First-principles data

| crystal | case | functional | remark | result |
|---|---|---|---|---|
| clean (110) surface of molybdenum | C atom (bonded to H and 2 C, and to 2 Mo of the surface; one of 2 alike) of intact adsorbed pyrrole, coverage 0.89 per nm² | r²SCAN ΔSCF on r²SCAN+rVV10 geometries | its lab check passed, but had no case like this | C 1s core-level binding energy relative to E_F (calibrated against one experimental peak) 284.25 eV |
| clean (110) surface of tungsten | C atom (in C4H4; bonded to H and 2 C, and to W of the surface) of reacted thiophene (split into C4H4 (on W) and S (on W)), coverage 0.88 per nm² | RPBE ΔSCF on r²SCAN+rVV10 geometries | its lab check passed, but had no case like this; other products may be lower | C 1s core-level binding energy relative to E_F (calibrated against one experimental peak) 284.06 eV |
| bare AlN(10-10) | C atom (bonded to 3 H and C; one of 2 alike) of intact adsorbed acetylacetone (enol), coverage 1.08 per nm² | HSE06 ΔSCF on r²SCAN+rVV10 geometries | its lab check passed, but had no case like this; at best metastable, as a reacted form is lower | C 1s core-electron binding energy (CEBE) from the adsorbate-free substrate's vacuum level on a scale anchored to one measured line 290.09 eV |
| clean RuAl(110) | C atom (bonded to H and 2 C, and to Ru of the surface; one of 2 alike) of intact adsorbed pyrrole, coverage 1.00 per nm² | PBEsol ΔSCF on r²SCAN+rVV10 geometries | its lab check passed, but had no case like this | C 1s core-level binding energy relative to E_F (calibrated against one experimental peak) 284.26 eV |
| Si₃N₄ (amorphous, 4.3 NH₂ + 4.3 NH per nm²) | C atom (bonded to 3 H and N; one of 8 alike) of intact adsorbed Ti(NMe2)4, coverage 0.86 per nm² | PBEsol ΔSCF on r²SCAN+rVV10 geometries | its lab check passed, but had no case like this; one small patch, and a learned potential made the glass; the surface is metastable, as it has a lower form; partly dissociated, with a bond stretched by over 18%; a bond of the surface opens | C 1s core-electron binding energy (CEBE) from the adsorbate-free substrate's vacuum level on a scale anchored to one measured line 289.93 eV |
| clean (111) surface of iridium | C atom (in C2H6ClSi; bonded to 3 H and Si; one of 2 alike) of reacted SiMe2Cl2 (split into C2H6ClSi (on Ir) and Cl (on Ir)), coverage 0.98 per nm² | RPBE ΔSCF on r²SCAN+rVV10 geometries | its lab check passed, but had no case like this; other products may be lower | C 1s core-level binding energy relative to E_F (calibrated against one experimental peak) 283.49 eV |
| clean NiAl(110) | C atom (in C5O5W; bonded to O and W; one of 4 alike) of reacted W(CO)6 (split into C5O5W (on Al and Ni) and CO (on Ni)), coverage 1.08 per nm² | r²SCAN ΔSCF on r²SCAN+rVV10 geometries | its lab check passed, but had no case like this; other products may be lower | C 1s core-level binding energy relative to E_F (calibrated against one experimental peak) 285.99 eV |
| α-cristobalite SiO2(101) with 4.9 single silanols per nm² | C atom (in C6H17HfN2O; bonded to 3 H and N; 3.9 Å above the adsorbate-free surface's top heavy atom) of the adsorbed product of the step O-Hf(NEtMe)3* + H2O → O-Hf(NEtMe)2(OH)* + HNEtMe (earlier: Hf(NEtMe)4 binds at O-H and loses NEtMe as HNEtMe), coverage 0.61 per nm² | HSE06 ΔSCF on r²SCAN+rVV10 geometries | its lab check passed, but had no case like this; the product may have lower forms | C 1s core-electron binding energy (CEBE) from the adsorbate-free substrate's vacuum level on a scale anchored to one measured line 290.64 eV |
| fluorine-passivated Si(100)-2×1 surface with a single F on every dimer atom | C atom (in CH3; bonded to 3 H, and to Si of the surface) of reacted AlMe2Cl (split into CH3AlClF (with F from the slab, on F) and CH3 (on Si)), coverage 0.85 per nm² | r²SCAN ΔSCF on r²SCAN+rVV10 geometries | its lab check passed, but had no case like this; other products may be lower | C 1s core-electron binding energy (CEBE) from the adsorbate-free substrate's vacuum level on a scale anchored to one measured line 289.95 eV |
| hydroxylated monoclinic HfO2(001), with 7.6 bridging OH per nm² | C atom (in C8H25HfN4; bonded to 3 H and N; C-N 1.47 Å; one of 2 alike) of reacted Hf(NMe2)4 (turned into C8H25HfN4 (with H from the slab, on Hf and O)), coverage 0.95 per nm² | PBEsol ΔSCF on r²SCAN+rVV10 geometries | its lab check passed, but had no case like this; other products may be lower | C 1s core-electron binding energy (CEBE) from the adsorbate-free substrate's vacuum level on a scale anchored to one measured line 289.93 eV |
| clean (0001) surface of ruthenium | C atom (in C3H7Cl2Si; bonded to 2 H, C and Si) of reacted Si(nPr)Cl3 (split into C3H7Cl2Si (on Ru) and Cl (on Ru)), coverage 0.99 per nm² | r²SCAN ΔSCF on r²SCAN+rVV10 geometries | its lab check passed, but had no case like this; other products may be lower | C 1s core-level binding energy relative to E_F (calibrated against one experimental peak) 283.97 eV |
| clean (111) surface of aluminum | C atom (bonded to 3 H and N; one of 2 alike) of intact adsorbed SiMe3(NMe2), coverage 0.91 per nm² | r²SCAN ΔSCF on r²SCAN+rVV10 geometries | its lab check passed, but had no case like this; the hole is probably overscreened in this small cell | C 1s core-level binding energy relative to E_F (calibrated against one experimental peak) 286.46 eV |